interface between Ga<sub>0.7</sub>Si<sub>0.3</sub>O<sub>1.65</sub> and GaN | r²SCAN with hybrid band edges (remark: a learned potential made the glass; this method failed a lab check: barrier for electrons) | electron barrier: 1.50 eV